DFT results

Ti2Nb3N5 (I4/mmm), (110) surface, 6.5 Å film by HSEsol (remark: doubtful: it includes the strain energy of another functional's geometry) => γ_surf 1.68 J m⁻²
Ru₅Ni₃ (P-6m2, hexagonal), (11-20) facet, thickness t = 4.0 Å by GAM (remark: doubtful: it includes the strain energy of another functional's geometry) => γ_surf 2.92 J m⁻²